Computed values

Compound, System, Functional, Remark, ¹H isotropic hyperfine coupling constant [MHz], Weakest principal hyperfine coupling to the hydrogen-1 nucleus [MHz], ¹H A-tensor principal value (middle by absolute value) [MHz], Principal hyperfine parameter Aii of ¹H (largest in magnitude) [MHz]
amorphous oxide with a metal composition of In:Ga:Zn = 2:1:2, "H atom (neighbours Ga at 1.68 Å (which has 4 O), Ga at 1.89 Å (4 O); nearest O at 2.56 and 2.60 Å) at an O vacancy holding one H (charge 0; as H on metal; the missing O was bonded to 2 In and 1 Ga; nearest metals Ga at 1.6 Å, In at 1.7 Å, Ga at 3.3 Å, In at 3.4 Å and Zn at 3.5 Å)", LAK on r2SCAN geometries, not checked against measurements; a learned potential made the glass; it may ionize in a larger cell; this form is never the stable one in HSE06, 93, 89.0, 89.0, 99.0
a-In-Ga-O (cation ratio In:Ga = 1:5), "H atom (neighbours Ga at 1.58 Å (which has 4 O); nearest O at 2.46 and 2.54 Å) at an O vacancy holding one H (charge 0; as H on metal; the missing O was bonded to 3 Ga; nearest metals Ga at 1.8 Å, Ga at 2.1 Å, Ga at 2.1 Å, In at 3.2 Å and Ga at 3.4 Å)", r²SCAN, not checked against measurements; a learned potential made the glass; it may ionize in a larger cell; this form is never the stable one in HSE06, 75.9, 73.5, 74.7, 79.5